Computed values

Calculations on a Mn-on-Hf substitution in m-hafnium oxide (charge -1, spin 2, about C1 symmetry, nucleus: Hf with 7 O at 2.04 to 2.25 Å, 3.1 Å from the atom with the most spin) with r²SCAN on HSE06 geometries (remark: hardly checked against measurements for such a metal; the isotropic part lacks core polarization) yield a Hf-177 isotropic HFCC of 4.86 MHz and a dipolar ¹⁷⁷Hf hyperfine coupling constant T (A∥ = a_iso + 2T) of 0.29 MHz.